DFT results

formula & space group & method & volume [Å³/atom] \\
\hline
HfNbC2 & P4/mmm, tetragonal & GGA-PBEsol & 11.6 \\